A Si antisite on the C site complexed with a F interstitial in 4H-SiC in P6_3mc (4H polytype, charge 0, spin 1/2, on the hexagonal site of C, about Cs symmetry, nucleus: Si with 1 F at 1.90 Å and 4 Si at 2.18 to 2.24 Å, part of the defect and with the most spin) was studied in DD-PBE0 on HSE06 geometries (remark: this charge is never the stable one; the isotropic part lacks core polarization), where its isotropic ²⁹Si hyperfine coupling a equals -24.5 MHz and its axial ²⁹Si hyperfine coupling b (A∥ = a + 2b) equals -32.7 MHz.
Within HSE06 hybrid DFT, Au at a substitutional site complexed with a Mn interstitial in diamond cubic Si in Fd-3m (charge 0, spin 2, about Cs symmetry, nucleus: Si with 3 Si at 2.33 to 2.38 Å, 1 Au at 2.44 Å and 1 Mn at 2.77 Å, 2.77 Å from the atom with the most spin) (remark: sensitive to the k-mesh; the isotropic part lacks core polarization) is found to have an isotropic ²⁹Si hyperfine coupling a of -11.3 MHz and an axial ²⁹Si hyperfine coupling b (A∥ = a + 2b) of -1.82 MHz.